{"compound": "PbHgS2", "space_group": "P-4m2, No. 115", "method": "GGA-PBE", "remark": "without LO-TO splitting", "maximum zone-center phonon frequency (no LO-TO splitting) [1/cm]": 237}
{"compound": "Cu2GaInO4", "space_group": "P-3m1, No. 164", "method": "SevenNet-0 (machine-learned potential)", "remark": "without LO-TO splitting", "maximum zone-center phonon frequency (no LO-TO splitting) [1/cm]": 719}